First-principles data

1. tetragonal AgPt$_{5}$Si [No. 123]: r²SCAN plasma energy ħω_p (r2SCAN) 6.05 eV, r2SCAN square-wire resistivity ρ (w = 8 nm, T = 300 K) 24.3 uOhm cm, Ziman resistivity ρ$_{e}$-ph at T = 77 K (r²SCAN) 2.65 uOhm cm, phonon-limited temperature coefficient of resistivity α (r2SCAN, 300 K) 0.349 % per K, Drude momentum relaxation time at T = 300 K calculated with r²SCAN 10.1 fs, ρ$_{max}$/ρ$_{min}$ over crystal directions 1.21
2. hexagonal Hg$_{3}$Rb [No. 194]: r²SCAN plasma energy ħω_p (r2SCAN) 4.03 eV, Ziman resistivity ρ$_{e}$-ph at T = 77 K (r²SCAN) 15.19 uOhm cm, phonon-limited temperature coefficient of resistivity α (r2SCAN, 300 K) 0.33 % per K, Drude relaxation time at 300 K 5.0 fs, ρ$_{max}$/ρ$_{min}$ over crystal directions in r2SCAN 4.12, lowest principal value of ρ$_{e}$-ph at 300 K from the r2SCAN functional 30.16 uOhm cm
3. tetragonal Ta$_{2}$Te [No. 129]: r²SCAN plasma energy ħω_p (r2SCAN) 2.23 eV, r2SCAN square-wire resistivity ρ (w = 8 nm, T = 300 K) 210.3 uOhm cm, Ziman resistivity ρ$_{e}$-ph at T = 77 K (r²SCAN) 48.01 uOhm cm, phonon-limited temperature coefficient of resistivity α (r2SCAN, 300 K) 0.35 % per K, Drude momentum relaxation time at T = 300 K calculated with r²SCAN 4.1 fs, ρ$_{max}$/ρ$_{min}$ over crystal directions 3.99
4. CaNiH3 [Pm-3m]: r²SCAN plasma energy ħω_p (r2SCAN) 5.23 eV, r2SCAN square-wire resistivity ρ (w = 8 nm, T = 300 K) 5.9 uOhm cm, phonon-limited electrical resistivity at 77 K from the Ziman formula 0.13 uOhm cm, phonon-limited temperature coefficient of resistivity α (r2SCAN, 300 K) 0.80 % per K, Drude momentum relaxation time at T = 300 K calculated with r²SCAN 67.9 fs, ρ$_{max}$/ρ$_{min}$ over crystal directions in r2SCAN 1
5. SrCu2Ge2 [I4/mmm]: r²SCAN plasma energy ħω_p (r2SCAN) 5.83 eV, r2SCAN square-wire resistivity ρ (w = 8 nm, T = 300 K) 18.1 uOhm cm, Ziman resistivity ρ$_{e}$-ph at T = 77 K (r²SCAN) 1.93 uOhm cm, phonon-limited temperature coefficient of resistivity α (r2SCAN, 300 K) 0.36 % per K, Drude momentum relaxation time at T = 300 K calculated with r²SCAN 12.9 fs, ρ$_{max}$/ρ$_{min}$ over crystal directions in r2SCAN 1.74
6. rhombohedral La$_{5}$NS$_{4}$ [No. 166]: r²SCAN plasma energy ħω_p (r2SCAN) 4.49 eV, r2SCAN square-wire resistivity ρ (w = 8 nm, T = 300 K) 42.9 uOhm cm, Ziman resistivity ρ$_{e}$-ph at T = 77 K (r²SCAN) 4.53 uOhm cm, phonon-limited TCR at 300 K 0.36 % per K, Drude momentum relaxation time at T = 300 K calculated with r²SCAN 8.6 fs, ρ$_{max}$/ρ$_{min}$ over crystal directions in r2SCAN 1.14
7. Ti2CP [P63/mmc]: r²SCAN plasma energy ħω_p (r2SCAN) 4.24 eV, r2SCAN square-wire resistivity ρ (w = 8 nm, T = 300 K) 37.4 uOhm cm, Ziman resistivity ρ$_{e}$-ph at T = 77 K (r²SCAN) 1.72 uOhm cm, phonon-limited temperature coefficient of resistivity α (r2SCAN, 300 K) 0.457 % per K, Drude momentum relaxation time at T = 300 K calculated with r²SCAN 8.9 fs, ρ$_{max}$/ρ$_{min}$ over crystal directions in r2SCAN 1.63
8. LuPd2Au [I4/mmm]: r²SCAN plasma energy ħω_p (r2SCAN) 4.40 eV, r2SCAN square-wire resistivity ρ (w = 8 nm, T = 300 K) 23.2 uOhm cm, Ziman resistivity ρ$_{e}$-ph at T = 77 K (r²SCAN) 1.43 uOhm cm, phonon-limited temperature coefficient of resistivity α (r2SCAN, 300 K) 0.35 % per K, Drude relaxation time at 300 K 34.1 fs, ρ$_{max}$/ρ$_{min}$ over crystal directions in r2SCAN 1.14
9. hexagonal Ti$_{2}$P [No. 189]: r²SCAN plasma energy ħω_p (r2SCAN) 2.26 eV, r2SCAN square-wire resistivity ρ (w = 8 nm, T = 300 K) 156.8 uOhm cm, Ziman resistivity ρ$_{e}$-ph at T = 77 K (r²SCAN) 14.97 uOhm cm, phonon-limited TCR at 300 K 0.39 % per K, Drude momentum relaxation time at T = 300 K calculated with r²SCAN 6.5 fs, ρ$_{max}$/ρ$_{min}$ over crystal directions in r2SCAN 1.48
10. tetragonal AgTcSc$_{2}$ [No. 123]: r²SCAN plasma energy ħω_p (r2SCAN) 4.41 eV, Ziman resistivity ρ$_{e}$-ph at T = 77 K (r²SCAN) 2.59 uOhm cm, phonon-limited temperature coefficient of resistivity α (r2SCAN, 300 K) 0.363 % per K, Drude momentum relaxation time at T = 300 K calculated with r²SCAN 15.2 fs, ρ$_{max}$/ρ$_{min}$ over crystal directions 3.32, electron-phonon resistivity at 300 K along the direction of highest conductivity 8.88 uOhm cm
11. CsRh2Sb2 [I4/mmm]: r²SCAN plasma energy ħω_p (r2SCAN) 3.10 eV, r2SCAN square-wire resistivity ρ (w = 8 nm, T = 300 K) 39.9 uOhm cm, Ziman resistivity ρ$_{e}$-ph at T = 77 K (r²SCAN) 5.53 uOhm cm, phonon-limited temperature coefficient of resistivity α (r2SCAN, 300 K) 0.35 % per K, Drude momentum relaxation time at T = 300 K calculated with r²SCAN 18.2 fs, ρ$_{max}$/ρ$_{min}$ over crystal directions 6.00
12. C15 Pt$_{2}$Ca [No. 227]: r²SCAN plasma energy ħω_p (r2SCAN) 4.92 eV, r2SCAN square-wire resistivity ρ (w = 8 nm, T = 300 K) 40.6 uOhm cm, Ziman resistivity ρ$_{e}$-ph at T = 77 K (r²SCAN) 5.05 uOhm cm, phonon-limited temperature coefficient of resistivity α (r2SCAN, 300 K) 0.35 % per K, Drude momentum relaxation time at T = 300 K calculated with r²SCAN 8.1 fs, ρ$_{max}$/ρ$_{min}$ over crystal directions in r2SCAN 1
13. hexagonal SnZnYb [No. 186]: r²SCAN plasma energy ħω_p (r2SCAN) 2.26 eV, r2SCAN square-wire resistivity ρ (w = 8 nm, T = 300 K) 45.6 uOhm cm, Ziman resistivity ρ$_{e}$-ph at T = 77 K (r²SCAN) 3.43 uOhm cm, phonon-limited temperature coefficient of resistivity α (r2SCAN, 300 K) 0.349 % per K, Drude momentum relaxation time at T = 300 K calculated with r²SCAN 53.2 fs, ρ$_{max}$/ρ$_{min}$ over crystal directions in r2SCAN 2.38
14. cubic NiYbH$_{3}$ [No. 221]: r²SCAN plasma energy ħω_p (r2SCAN) 4.01 eV, phonon-limited electrical resistivity at 77 K from the Ziman formula 0.49 uOhm cm, phonon-limited temperature coefficient of resistivity α (r2SCAN, 300 K) 0.67 % per K, Drude momentum relaxation time at T = 300 K calculated with r²SCAN 56.6 fs, ρ$_{max}$/ρ$_{min}$ over crystal directions in r2SCAN 1, lowest principal value of ρ$_{e}$-ph at 300 K from the r2SCAN functional 5.38 uOhm cm
15. D03 Mg$_{3}$La: r²SCAN plasma energy ħω_p (r2SCAN) 4.15 eV, r2SCAN square-wire resistivity ρ (w = 8 nm, T = 300 K) 39.1 uOhm cm, Ziman resistivity ρ$_{e}$-ph at T = 77 K (r²SCAN) 3.51 uOhm cm, phonon-limited temperature coefficient of resistivity α (r2SCAN, 300 K) 0.36 % per K, Drude momentum relaxation time at T = 300 K calculated with r²SCAN 14.1 fs, ρ$_{max}$/ρ$_{min}$ over crystal directions in r2SCAN 1
16. LiRh2As [Fm-3m]: r²SCAN plasma energy ħω_p (r2SCAN) 4.00 eV, r2SCAN square-wire resistivity ρ (w = 8 nm, T = 300 K) 54.3 uOhm cm, Ziman resistivity ρ$_{e}$-ph at T = 77 K (r²SCAN) 2.73 uOhm cm, phonon-limited temperature coefficient of resistivity α (r2SCAN, 300 K) 0.36 % per K, Drude momentum relaxation time at T = 300 K calculated with r²SCAN 18.2 fs, ρ$_{max}$/ρ$_{min}$ over crystal directions in r2SCAN 1
17. D023-Ga$_{3}$Zr: r²SCAN plasma energy ħω_p (r2SCAN) 4.95 eV, r2SCAN square-wire resistivity ρ (w = 8 nm, T = 300 K) 27.7 uOhm cm, Ziman resistivity ρ$_{e}$-ph at T = 77 K (r²SCAN) 1.99 uOhm cm, phonon-limited temperature coefficient of resistivity α (r2SCAN, 300 K) 0.361 % per K, Drude momentum relaxation time at T = 300 K calculated with r²SCAN 15.7 fs, ρ$_{max}$/ρ$_{min}$ over crystal directions in r2SCAN 2.42
18. Hf4GaAlC2 [P-6m2]: r²SCAN plasma energy ħω_p (r2SCAN) 4.24 eV, r2SCAN square-wire resistivity ρ (w = 8 nm, T = 300 K) 23.5 uOhm cm, Ziman resistivity ρ$_{e}$-ph at T = 77 K (r²SCAN) 2.87 uOhm cm, phonon-limited temperature coefficient of resistivity α (r2SCAN, 300 K) 0.38 % per K, Drude momentum relaxation time at T = 300 K calculated with r²SCAN 14.9 fs, ρ$_{max}$/ρ$_{min}$ over crystal directions in r2SCAN 4.87
19. cubic Ga$_{4}$Ir$_{4}$Ca$_{3}$ [No. 217]: r²SCAN plasma energy ħω_p (r2SCAN) 2.09 eV, r2SCAN square-wire resistivity ρ (w = 8 nm, T = 300 K) 122.9 uOhm cm, Ziman resistivity ρ$_{e}$-ph at T = 77 K (r²SCAN) 15.09 uOhm cm, phonon-limited temperature coefficient of resistivity α (r2SCAN, 300 K) 0.35 % per K, Drude relaxation time at 300 K 14.0 fs, ρ$_{max}$/ρ$_{min}$ over crystal directions in r2SCAN 1
20. tetragonal Zr$_{2}$SiAsTe$_{2}$ [No. 115]: r²SCAN plasma energy ħω_p (r2SCAN) 3.75 eV, r2SCAN square-wire resistivity ρ (w = 8 nm, T = 300 K) 26.8 uOhm cm, Ziman resistivity ρ$_{e}$-ph at T = 77 K (r²SCAN) 2.30 uOhm cm, phonon-limited temperature coefficient of resistivity α (r2SCAN, 300 K) 0.382 % per K, Drude momentum relaxation time at T = 300 K calculated with r²SCAN 19.2 fs, ρ$_{max}$/ρ$_{min}$ over crystal directions 26.73
21. TiAs [P63/mmc]: r²SCAN plasma energy ħω_p (r2SCAN) 2.58 eV, r2SCAN square-wire resistivity ρ (w = 8 nm, T = 300 K) 53.5 uOhm cm, Ziman resistivity ρ$_{e}$-ph at T = 77 K (r²SCAN) 3.96 uOhm cm, phonon-limited temperature coefficient of resistivity α (r2SCAN, 300 K) 0.39 % per K, Drude relaxation time at 300 K 20.0 fs, ρ$_{max}$/ρ$_{min}$ over crystal directions in r2SCAN 1.39
22. hexagonal Pb$_{3}$Zr$_{5}$Se [No. 193]: r²SCAN plasma energy ħω_p (r2SCAN) 2.29 eV, Ziman resistivity ρ$_{e}$-ph at T = 77 K (r²SCAN) 9.04 uOhm cm, phonon-limited temperature coefficient of resistivity α (r2SCAN, 300 K) 0.355 % per K, Drude momentum relaxation time at T = 300 K calculated with r²SCAN 17.9 fs, ρ$_{max}$/ρ$_{min}$ over crystal directions in r2SCAN 2.23, lowest principal value of ρ$_{e}$-ph at 300 K from the r2SCAN functional 32.90 uOhm cm
23. tetragonal Au$_{2}$ThSi$_{2}$ [No. 139]: r²SCAN plasma energy ħω_p (r2SCAN) 4.29 eV, r2SCAN square-wire resistivity ρ (w = 8 nm, T = 300 K) 46.2 uOhm cm, Ziman resistivity ρ$_{e}$-ph at T = 77 K (r²SCAN) 6.21 uOhm cm, phonon-limited temperature coefficient of resistivity α (r2SCAN, 300 K) 0.352 % per K, Drude momentum relaxation time at T = 300 K calculated with r²SCAN 8.7 fs, ρ$_{max}$/ρ$_{min}$ over crystal directions in r2SCAN 1.44
24. C15 Laves phase BaPd2 [Fd-3m]: r²SCAN plasma energy ħω_p (r2SCAN) 1.98 eV, r2SCAN square-wire resistivity ρ (w = 8 nm, T = 300 K) 103.9 uOhm cm, Ziman resistivity ρ$_{e}$-ph at T = 77 K (r²SCAN) 8.20 uOhm cm, phonon-limited temperature coefficient of resistivity α (r2SCAN, 300 K) 0.34 % per K, Drude momentum relaxation time at T = 300 K calculated with r²SCAN 33.4 fs, ρ$_{max}$/ρ$_{min}$ over crystal directions in r2SCAN 1